| crystal | symmetry | case | theory | result |
|---|---|---|---|---|
| LaPd₅Sb₂ | Immm, orthorhombic | Sb-121 Moessbauer spectrometry | r2SCAN | Sb IS vs. InSb 1.61 mm/s; quadrupole coupling eQV_zz at the Sb site 5.26 mm/s; antimony electric field gradient (V_zz) -12.0 ×10²¹ V/m²; η_Q(Sb) 0.85 |
| ScVPt₂Sn₂ | Pmn2₁, orthorhombic | Sn-119 Moessbauer spectrometry | r2SCAN | average Mössbauer isomer shift (IS) referenced to CaSnO₃ or SnO₂ 1.53 mm/s |
| Zr2NbSn | P4/mmm | - | r2SCAN | ρλ along the worst axis 14.9 ×10⁻¹⁶ Ω m² |
| SrGa₂Al₆ | P4/mmm, tetragonal | - | r2SCAN | theoretical E_gap 0.00 eV |
| ZnV₃O₈ | Cm, monoclinic | - | r2SCAN+U | m_h* (∥ b) 2.3 m_0; m_h* (∥ a) 10 m_0 |
| Li5USe5 | C2/m | - | r2SCAN | shortest Li–Se bond length 2.55 angstrom; shortest U–Se bond length 2.72 angstrom |
| Au₃GaSb | P2₁/m, monoclinic | - | r2SCAN | average QTAIM charge of Au -0.44 e; average QTAIM charge of Ga 0.70 e; average QTAIM charge of Sb 0.63 e |
| Ba₈SrSb₆ | R-3, rhombohedral | - | r2SCAN+rVV10 | Ba 5p PDOS per atom integrated over occupied states 6.0; centre of gravity of the occupied Ba 5p states with respect to the top of the valence band -13.84 eV; Sb 5s PDOS per atom integrated over occupied states 1.8; centre of gravity of the occupied Sb 5s states with respect to the top of the valence band -8.10 eV; Sb 5p PDOS per atom integrated over occupied states 5.0; centre of gravity of the occupied Sb 5p states with respect to the top of the valence band -1.32 eV |
| Nb2V3Mo3 | Immm | - | r2SCAN | D(E_F) 0.88 per eV per atom |
| Ba₂CoF₆ | Cmce, orthorhombic | - | r2SCAN+U | μ_0M_s 0.23 T |
| BaIn₁₁ | I4₁/amd, tetragonal | - | r2SCAN | barium electric field gradient (V_zz) 2.61 ×10²¹ V/m²; η_Q(Ba) 0.00; Ba NQCC (absolute value) 14.9 MHz; highest pure quadrupole resonance frequency of barium 7.43 MHz |
| SrCu₂GeP | I4mm, tetragonal | - | r2SCAN | partial DOS of Sr 4d states at E_F per eV and Sr atom 0.19; partial DOS of Cu 3d states at E_F per eV and Cu atom 0.11; partial DOS of Ge 4s states at E_F per eV and Ge atom 0.019; partial DOS of Ge 4p states at E_F per eV and Ge atom 0.45; partial DOS of P 3p states at E_F per eV and P atom 0.18 |
| Y₂Ni₂Al | C2/c, monoclinic | - | r2SCAN | 46 component of the elastic stiffness tensor in Voigt notation 1.0 GPa |
| NiCr₂GeO₆ | R3, rhombohedral | - | r2SCAN+U | energy above the convex hull 25 meV per atom; mass density 5.68 g/cm³ |
| ZnIn₂Po₄ | I-4, tetragonal | - | r2SCAN+rVV10 | m_e* (DOS) 0.041 m_0; conduction-band effective DOS at 300 K 2.1e+17 cm^-3; splitting between the lowest and second-lowest conduction bands 0.85 eV; hole effective mass m_h* 0.38 m_0; hole density-of-states effective mass 0.93 m_0; 300 K effective density of valence-band states N_V 2.2e+19 cm^-3 |
| NaTl₂TiCl₆ | P-1, triclinic | - | HSE06 | theoretical E_gap 2.63 eV |